Ti2Ni2Sn (P42/mnm), neutral Ti vacancy (7-fold site), 40-atom cell, from the pure elements by DFT-PBEsol -> E_form 3.18 eV
Er1 Ir2 Si2 (I4/mmm) by r2SCAN+SOC (remark: doubtful) -> N(E) within ~0.4 eV of E_F 0.653 states/eV per atom